First-principles data

r2SCAN meta-GGA run on FeAl2Ge [Cmcm, #63] finished: volume per atom = 13.9 A^3/atom
r2SCAN meta-GGA run on GdGaO2 [P21, #4] finished: volume per atom = 15.2 A^3/atom
r2SCAN+rVV10 run on ZnFeAuSe3 [Cm, #8] finished: volume per atom = 23.2 A^3/atom
r2SCAN+rVV10 run on aluminum telluride (Al2Te3) [P3m1, #156] finished: volume per atom = 29.8 A^3/atom